Simulation summary

indium gallium phosphide In₂GaP₃ [P3m1, #156], -2.25% equibiaxial strain in (0001) by r2SCAN → energy relative to the unstrained cell 12.41 meV/atom, mean in-plane stress, positive in tension -3.770 GPa
SnMgCuAgTe₄ [I4̄, #82], +1% [001] uniaxial strain by r2SCAN → energy relative to the unstrained cell 0.284 meV/atom, uniaxial stress, positive in tension 0.289 GPa
KTlI2 [R3m], +4.5% uniaxial strain along [11-20], other dimensions held by SG4 → energy relative to the unstrained cell 4.308 meV/atom, uniaxial stress, positive in tension 0.704 GPa
ordered Mg₀.₂Cd₀.₈Te [I4̄m2, #119], -3% equibiaxial strain in (001) by AM05 → energy relative to the unstrained cell 8.163 meV/atom, mean in-plane stress, positive in tension -1.270 GPa
MgCN₂ [P6₃/mmc, #194], strained +1.5% in shear between [11̄00] and [112̄0] by PET-MAD-S 1.6 (machine-learned potential) → energy relative to the unstrained cell 0.394 meV/atom, shear stress 0.791 GPa
4H-ZnS [P63mc], +1% uniaxial strain along [0001] by PBEsol → energy relative to the unstrained cell 0.512 meV/atom, uniaxial stress, positive in tension 1.242 GPa
ordered Sn₀.₄Ge₀.₆Se₀.₂Te₀.₈ [R3m, #160], -0.8% equibiaxial strain in (112̄0) by rVV10 → energy relative to the unstrained cell 0.859 meV/atom, mean in-plane stress, positive in tension -0.580 GPa
Pb₅MgSSe₅ [P2/m, #10], +4.5% equibiaxial strain in (001) by PET-OMat-S (machine-learned potential) → energy relative to the unstrained cell 21.44 meV/atom, mean in-plane stress, positive in tension 2.608 GPa
ordered Ge₀.₂₅Si₀.₇₅ [Cmcm, #63], -1.5% equibiaxial strain in (001) by r2SCAN → energy relative to the unstrained cell 6.347 meV/atom, mean in-plane stress, positive in tension -3.273 GPa
intermetallic IrPtSn₄ [P4/mmm, #123], -0.8% equibiaxial strain in (001) by r2SCAN+SOC → energy relative to the unstrained cell 1.133 meV/atom, mean in-plane stress, positive in tension -1.253 GPa
ordered Sc₀.₅Al₀.₅N [R3̄m, #166], strained +4.5% in shear between [11̄00] and [112̄0] by PBEsol → energy relative to the unstrained cell 10.88 meV/atom, shear stress 7.958 GPa
8H-SiC, +0.5% equibiaxial strain in (0001) by PET-OMat-S (machine-learned potential) → energy relative to the unstrained cell 0.920 meV/atom, mean in-plane stress, positive in tension 2.783 GPa
Ca3Al2As4 [C2/c], +1.2% biaxial strain in the (010) plane by r2SCAN → energy relative to the unstrained cell 2.365 meV/atom, mean in-plane stress, positive in tension 1.261 GPa
Ta6C5 [C2/m], -2% biaxial strain in the (001) plane by SevenNet-l3i5 (machine-learned potential) → energy relative to the unstrained cell 10.25 meV/atom, mean in-plane stress, positive in tension -6.877 GPa
Ag₂CuC₃N₃S₃ [Cm, #8], +3.6% equibiaxial strain in (001) by PET-OMAD-S (machine-learned potential) → energy relative to the unstrained cell 7.757 meV/atom, mean in-plane stress, positive in tension 1.638 GPa
intermetallic Co₂Fe₃ [C2/m, #12], +1.2% equibiaxial strain in (001) by MEAM (force field) → energy relative to the unstrained cell 3.957 meV/atom, mean in-plane stress, positive in tension 4.453 GPa
Ge6SSeTe4 [P3m1], -3% biaxial strain in the (0001) plane by rVV10 → energy relative to the unstrained cell 13.00 meV/atom, mean in-plane stress, positive in tension -2.553 GPa
geikielite (MgTiO3) [R-3], +2% biaxial strain in the (11-20) plane by BEEF-vdW → energy relative to the unstrained cell 6.954 meV/atom, mean in-plane stress, positive in tension 5.375 GPa
Zn2CdHgS3Se [Pm], +2.4% biaxial strain in the (001) plane, other dimensions held by PET-OMAD-S (machine-learned potential) → energy relative to the unstrained cell 11.22 meV/atom, mean in-plane stress, positive in tension 3.130 GPa
GaAl4N5 [I4/m], +1% uniaxial strain along [001] by PET-OMAD-S (machine-learned potential) → energy relative to the unstrained cell 0.857 meV/atom, uniaxial stress, positive in tension 3.100 GPa
anticotunnite Li₂O, +0.8% [100] uniaxial strain by LDA → energy relative to the unstrained cell 0.252 meV/atom, uniaxial stress, positive in tension 1.530 GPa
strontium bismuth oxide Sr₂Bi₂O₇ [Imma, #74], -1.6% [001] uniaxial strain by optB88-vdW → energy relative to the unstrained cell 1.897 meV/atom, uniaxial stress, positive in tension -2.378 GPa
ordered Sc₀.₂₅Ga₀.₂₅Al₀.₅N [Pmm2, #25], (001)-plane biaxial strain: +2%, cell clamped out of plane by r2SCAN → energy relative to the unstrained cell 11.35 meV/atom, mean in-plane stress, positive in tension 7.528 GPa
KCuCl2 [I-42d], +1.5% biaxial strain in the (001) plane, other dimensions held by r2SCAN → energy relative to the unstrained cell 2.633 meV/atom, mean in-plane stress, positive in tension 1.119 GPa